First-principles data

Q: What does LAK on r2SCAN geometries give for an In atom (bonded to 5 O at 2.04 to 2.61 Å) in amorphous InGaZnO4 of low density (4.75 g/cm³) (defect-free, quenched sample 4) (remark: such values missed their lab check, which had only other elements; a learned potential made the glass)?
A: The nuclear quadrupole interaction constant C_Q(¹¹⁵In) is -223 MHz.